DFT results

When Fe3GaGe2 (P6/mmm) is calculated with GGA-PBEsol, the N(E) within ~0.4 eV of EF is 0.628 states/eV per atom, the spin polarisation near the Fermi level is -55.07 % and the largest single-site spin moment (m_max) is 1.552 μ_B. When the (010) surface of TaNb2Mo3 (Amm2) (6.4 Å film) is calculated with HSEsol, the N(E) within ~0.2 eV of EF is 0.893 states/eV per atom. When Ca substituting for Ba in Ruddlesden-Popper Ba2ZrO4 (I4/mmm) (1 in 10) is calculated with SOGGA (remark: doubtful: it includes the strain energy of another functional's geometry), the ΔE_sub is 0.49 eV. We ran HSE on the (001) surface of Pb4CdS5 (I4/m) (11.7 Å film) and found that its CBM depth below vacuum is 2.72 eV. We ran TM on the HfPd₃(0001) surface (No. 166) (slab thickness = 18.3 Å) (remark: doubtful) and found that its WF is 4.89 eV. When Au₈CdCu₅Zn₂ (No. 8) (dopants far apart) is calculated with GGA-PBEsol (remark: doubtful), the pair interaction energy (negative = attractive) is -0.265 eV. When the In₂B₂PAs₃(010) surface (No. 8) (slab thickness = 3.7 Å) is calculated with HSE, the calculated lowest direct bandgap is 1.885 eV. We ran r2SCAN+SOC on the CaZnAs(010) surface (No. 12) (slab thickness = 12.6 Å) (remark: doubtful: it includes the strain energy of another functional's geometry) and found that its γ_surf is 0.70 J m-2.